DFT results

- La6MoO12 [R-3, #148], +1.5% equibiaxial strain in (10-10): optB88-vdW theoretical smallest direct gap 2.508 eV
- CdZrAg [P63/mmc, #194]: HSE06 hybrid DFT (remark: without LO-TO splitting) highest zone-center phonon 221 cm-1
- wurtzite beryllium selenide [P63mc, #186]: DFT-LDA energy relative to the zinc blende structure 5.57 meV/atom
- MoPt [Pmma, #51], shear strain of +2.4% between the [010] and [001] directions: DFT (PBEsol) (remark: without LO-TO splitting) highest zone-center phonon 228 cm-1
- SrAgBi [P-6m2, #187]: r2SCAN meta-GGA lowest optical phonon at the zone centre (negative if imaginary) 32.58 cm⁻¹
- α-bismuth oxide, P = 15 GPa: DD-RSH-CAM theoretical band gap 3.11 eV [experiment: Bi2O3 (α, monoclinic, P21/c) at ambient pressure: band gap = 2.8 eV]
- lithium hydrogen selenide (LiHSe) [Amm2, #38]: HSE06 hybrid DFT (remark: doubtful: it includes the strain energy of another functional's geometry) formation energy -0.62 eV/atom
- HfRhNiCu [Pmmm, #47]: r2SCAN+rVV10 volume 13.7 Å³/atom
- V2Pd [Fd-3m]: MEAM (force field) (remark: without LO-TO splitting) highest zone-center phonon 321 cm-1
- ordered GaP0.25As0.5Sb0.25 [R3m, #160]: HSE06 hybrid DFT theoretical band gap 0.42 eV
- LiCdCl3 [Pm-3m]: DFT (PBEsol) (remark: doubtful) hole mass (harmonic mean over directions) 0.527 m_e
- Ag5Sn [C2, #5]: MACE-MPA-0 (machine-learned potential) (remark: without LO-TO splitting) highest zone-center phonon 133 cm-1